First-principles data

w-aluminium nitride, complex of a boron atom occupying an aluminum lattice site and a calcium atom occupying an aluminum lattice site, lowest-energy configuration for each charge state
functional: DD-r2SCAN
remark: not checked against measurements
lowest principal value of the elastic dipole tensor for q = -1, EF = E_VBM (positive = expansive): -3.9 eV
intermediate principal value of the force dipole tensor (elastic dipole, positive for dilation of the crystal) in the -1 charge state, EF at the valence band top: 9.1 eV
largest principal value of the elastic dipole tensor in charge state -1 with the Fermi level at the VBM (positive for lattice expansion): 24.5 eV

zinc-blende AlAs (space group F-43m), Te on As's site next to a vacancy of Al, in its lowest form at each charge
functional: HSE06 hybrid DFT
remark: not checked against measurements
lowest principal value of the elastic dipole tensor for q = -1, EF = E_VBM (positive = expansive): -3.6 eV
intermediate principal value of the force dipole tensor (elastic dipole, positive for dilation of the crystal) in the -1 charge state, EF at the valence band top: 0.4 eV
largest principal value of the elastic dipole tensor in charge state -1 with the Fermi level at the VBM (positive for lattice expansion): 1.9 eV

ferroelectric orthorhombic hafnium(IV) oxide, complex of an yttrium atom occupying a hafnium lattice site and hydrogen at an interstitial site, lowest-energy configuration for each charge state
functional: r2SCAN meta-GGA
remark: not checked against measurements
lowest principal value of the force dipole tensor at defect charge q = 0 (positive when it dilates the crystal): 8.4 eV
intermediate eigenvalue of the elastic dipole tensor in charge state 0 (positive for lattice expansion): 11.8 eV
elastic dipole tensor, max. principal value (q = 0, > 0 for expansion): 13.4 eV

alpha-quartz silicon(IV) oxide (space group P3_221, No. 154), complex of a gallium atom occupying a silicon lattice site and a gallium atom occupying a silicon lattice site, lowest-energy configuration for each charge state
functional: HSE06 hybrid DFT
remark: the pair may not be bound; not checked against measurements
lowest principal value of the elastic dipole tensor for q = -2, EF = E_VBM (positive = expansive): 1.1 eV
intermediate principal value of the force dipole tensor (elastic dipole, positive for dilation of the crystal) in the -2 charge state, EF at the valence band top: 2.7 eV
largest principal value of the elastic dipole tensor in charge state -2 with the Fermi level at the VBM (positive for lattice expansion): 5.8 eV

α-aluminum(III) oxide, complex of a carbon atom occupying an oxygen lattice site and copper at an interstitial site, lowest-energy configuration for each charge state
functional: HSE06 hybrid DFT
remark: not checked against measurements
lowest principal value of the elastic dipole tensor for q = -1, EF = E_VBM (positive = expansive): 27.5 eV
intermediate principal value of the force dipole tensor (elastic dipole, positive for dilation of the crystal) in the -1 charge state, EF at the valence band top: 28.7 eV
largest principal value of the elastic dipole tensor in charge state -1 with the Fermi level at the VBM (positive for lattice expansion): 32.1 eV

sinoite (disilicon dinitride oxide), complex of an aluminum atom occupying a silicon lattice site and a phosphorus atom occupying a silicon lattice site, lowest-energy configuration for each charge state
functional: HSEsol
remark: not checked against measurements
lowest principal value of the force dipole tensor at defect charge q = 0 (positive when it dilates the crystal): 0.2 eV
intermediate eigenvalue of the elastic dipole tensor in charge state 0 (positive for lattice expansion): 1.1 eV
elastic dipole tensor, max. principal value (q = 0, > 0 for expansion): 3.0 eV

ordered Hf0.5Zr0.5O2 (space group Pc, No. 7), complex of a magnesium atom occupying a hafnium lattice site and a titanium atom occupying a hafnium lattice site, atomically ordered alloy, global-minimum geometry for each charge state q
functional: DD-r2SCAN
remark: not checked against measurements
lowest principal value of the force dipole tensor at defect charge q = 0 (positive when it dilates the crystal): -10.0 eV
intermediate eigenvalue of the elastic dipole tensor in charge state 0 (positive for lattice expansion): -4.4 eV
elastic dipole tensor, max. principal value (q = 0, > 0 for expansion): 3.8 eV

MgO (space group Fm-3m), Ti on Mg's site next to a vacancy of O, in its lowest form at each charge
functional: r2SCAN meta-GGA
remark: the supercell may bias an open shell's anisotropy; not checked against measurements
lowest principal value of the elastic dipole tensor for q = +1, EF = E_VBM (positive = expansive): 2.0 eV
intermediate principal value of the force dipole tensor (elastic dipole, positive for dilation of the crystal) in the +1 charge state, EF at the valence band top: 4.4 eV
largest principal value of the elastic dipole tensor in charge state +1 with the Fermi level at the VBM (positive for lattice expansion): 4.6 eV

diamond cubic Si (space group Fd-3m), Au on Si's site next to interstitial Mn, in its lowest form at each charge
functional: DD-r2SCAN
lowest principal value of the force dipole tensor at defect charge q = 0 (positive when it dilates the crystal): 1.6 eV
intermediate eigenvalue of the elastic dipole tensor in charge state 0 (positive for lattice expansion): 8.6 eV
elastic dipole tensor, max. principal value (q = 0, > 0 for expansion): 10.5 eV

zinc-blende InP (space group F-43m), Mg on In's site next to interstitial H, in its lowest form at each charge
functional: r2SCAN meta-GGA
lowest principal value of the force dipole tensor at defect charge q = 0 (positive when it dilates the crystal): 3.4 eV
intermediate eigenvalue of the elastic dipole tensor in charge state 0 (positive for lattice expansion): 3.4 eV
elastic dipole tensor, max. principal value (q = 0, > 0 for expansion): 4.0 eV

rutile tin(IV) oxide (space group P4_2/mnm, No. 136), complex of a nitrogen atom occupying an oxygen lattice site and an antimony atom occupying a tin lattice site, lowest-energy configuration for each charge state
functional: HSE06 hybrid DFT
remark: the supercell may bias an open shell's anisotropy; not checked against measurements
lowest principal value of the elastic dipole tensor for q = +1, EF = E_VBM (positive = expansive): -4.0 eV
intermediate principal value of the force dipole tensor (elastic dipole, positive for dilation of the crystal) in the +1 charge state, EF at the valence band top: 0.1 eV
largest principal value of the elastic dipole tensor in charge state +1 with the Fermi level at the VBM (positive for lattice expansion): 3.6 eV

cubic yttrium sesquioxide, complex of a hafnium atom occupying an yttrium lattice site and the oxygen self-interstitial, lowest-energy configuration for each charge state
functional: HSE06 hybrid DFT
remark: not checked against measurements
lowest principal value of the elastic dipole tensor for q = +1, EF = E_VBM (positive = expansive): -6.3 eV
intermediate principal value of the force dipole tensor (elastic dipole, positive for dilation of the crystal) in the +1 charge state, EF at the valence band top: 1.3 eV
largest principal value of the elastic dipole tensor in charge state +1 with the Fermi level at the VBM (positive for lattice expansion): 5.2 eV

wurtzite GaN (space group P63mc), S on N's site next to a vacancy of Ga, in its lowest form at each charge
functional: HSE06 hybrid DFT
remark: not checked against measurements
lowest principal value of the force dipole tensor at defect charge q = 0 (positive when it dilates the crystal): 7.8 eV
intermediate eigenvalue of the elastic dipole tensor in charge state 0 (positive for lattice expansion): 12.6 eV
elastic dipole tensor, max. principal value (q = 0, > 0 for expansion): 14.6 eV

cubic gallium monoarsenide, platinum atom occupying a gallium lattice site, lowest-energy configuration for each charge state
functional: r2SCAN meta-GGA
remark: the spin is unsure
lowest principal value of the elastic dipole tensor for q = -1, EF = E_VBM (positive = expansive): -2.7 eV
intermediate principal value of the force dipole tensor (elastic dipole, positive for dilation of the crystal) in the -1 charge state, EF at the valence band top: -2.0 eV
largest principal value of the elastic dipole tensor in charge state -1 with the Fermi level at the VBM (positive for lattice expansion): 4.7 eV

zinc-blende ZnS (space group F-43m, No. 216), complex of a silver atom occupying a zinc lattice site and a vacant sulfur site, lowest-energy configuration for each charge state
functional: DD-r2SCAN
remark: not checked against measurements
lowest principal value of the elastic dipole tensor for q = -1, EF = E_VBM (positive = expansive): -13.4 eV
intermediate principal value of the force dipole tensor (elastic dipole, positive for dilation of the crystal) in the -1 charge state, EF at the valence band top: -11.0 eV
largest principal value of the elastic dipole tensor in charge state -1 with the Fermi level at the VBM (positive for lattice expansion): -11.0 eV

monoclinic gallium sesquioxide, complex of a beryllium atom occupying a gallium lattice site and hydrogen at an interstitial site, lowest-energy configuration for each charge state
functional: DD-r2SCAN
remark: not checked against measurements
lowest principal value of the force dipole tensor at defect charge q = 0 (positive when it dilates the crystal): -9.9 eV
intermediate eigenvalue of the elastic dipole tensor in charge state 0 (positive for lattice expansion): -9.2 eV
elastic dipole tensor, max. principal value (q = 0, > 0 for expansion): -3.5 eV

zinc-blende gallium monophosphide (space group F-43m, No. 216), ruthenium atom occupying a gallium lattice site, lowest-energy configuration for each charge state
functional: DD-r2SCAN
remark: not checked against measurements
lowest principal value of the force dipole tensor at defect charge q = 0 (positive when it dilates the crystal): -4.7 eV
intermediate eigenvalue of the elastic dipole tensor in charge state 0 (positive for lattice expansion): -4.3 eV
elastic dipole tensor, max. principal value (q = 0, > 0 for expansion): 2.1 eV

diamond-cubic germanium, complex of a substitutional nitrogen impurity and a substitutional tin impurity, lowest-energy configuration for each charge state
functional: r2SCAN meta-GGA
lowest principal value of the force dipole tensor at defect charge q = 0 (positive when it dilates the crystal): -5.5 eV
intermediate eigenvalue of the elastic dipole tensor in charge state 0 (positive for lattice expansion): -4.9 eV
elastic dipole tensor, max. principal value (q = 0, > 0 for expansion): -4.9 eV

4H-carborundum, complex of an arsenic atom occupying a silicon lattice site and a vacant silicon site, lowest-energy configuration for each charge state
functional: r2SCAN meta-GGA
remark: the spin is unsure; not checked against measurements
lowest principal value of the elastic dipole tensor for q = -1, EF = E_VBM (positive = expansive): 4.1 eV
intermediate principal value of the force dipole tensor (elastic dipole, positive for dilation of the crystal) in the -1 charge state, EF at the valence band top: 5.6 eV
largest principal value of the elastic dipole tensor in charge state -1 with the Fermi level at the VBM (positive for lattice expansion): 11.2 eV

tetragonal zirconium(IV) silicate (space group I4_1/amd, No. 141), complex of a phosphorus atom occupying a silicon lattice site and a phosphorus atom occupying a silicon lattice site, lowest-energy configuration for each charge state
functional: DD-r2SCAN
remark: not checked against measurements
lowest principal value of the force dipole tensor at defect charge q = 0 (positive when it dilates the crystal): 2.6 eV
intermediate eigenvalue of the elastic dipole tensor in charge state 0 (positive for lattice expansion): 3.9 eV
elastic dipole tensor, max. principal value (q = 0, > 0 for expansion): 7.4 eV

A-lanthanum sesquioxide, complex of an yttrium atom occupying a lanthanum lattice site and hydrogen at an interstitial site, lowest-energy configuration for each charge state
functional: DD-r2SCAN
remark: not checked against measurements
lowest principal value of the elastic dipole tensor for q = +1, EF = E_VBM (positive = expansive): -4.3 eV
intermediate principal value of the force dipole tensor (elastic dipole, positive for dilation of the crystal) in the +1 charge state, EF at the valence band top: -0.5 eV
largest principal value of the elastic dipole tensor in charge state +1 with the Fermi level at the VBM (positive for lattice expansion): 1.8 eV

m-zirconium(IV) oxide, complex of a chlorine atom occupying an oxygen lattice site and a gallium atom occupying a zirconium lattice site, lowest-energy configuration for each charge state
functional: r2SCAN meta-GGA
remark: not checked against measurements
lowest principal value of the force dipole tensor at defect charge q = 0 (positive when it dilates the crystal): -2.5 eV
intermediate eigenvalue of the elastic dipole tensor in charge state 0 (positive for lattice expansion): 9.8 eV
elastic dipole tensor, max. principal value (q = 0, > 0 for expansion): 14.6 eV

diamond (carbon), complex of a substitutional magnesium impurity and a substitutional tin impurity, lowest-energy configuration for each charge state
functional: HSE06 hybrid DFT
lowest principal value of the elastic dipole tensor for q = +1, EF = E_VBM (positive = expansive): 34.6 eV
intermediate principal value of the force dipole tensor (elastic dipole, positive for dilation of the crystal) in the +1 charge state, EF at the valence band top: 76.1 eV
largest principal value of the elastic dipole tensor in charge state +1 with the Fermi level at the VBM (positive for lattice expansion): 83.6 eV

argutite (germanium(IV) oxide), rhodium atom occupying a germanium lattice site, lowest-energy configuration for each charge state
functional: HSE06 hybrid DFT
remark: the supercell may bias an open shell's anisotropy; not checked against measurements
lowest principal value of the force dipole tensor at defect charge q = 0 (positive when it dilates the crystal): 3.4 eV
intermediate eigenvalue of the elastic dipole tensor in charge state 0 (positive for lattice expansion): 4.0 eV
elastic dipole tensor, max. principal value (q = 0, > 0 for expansion): 10.4 eV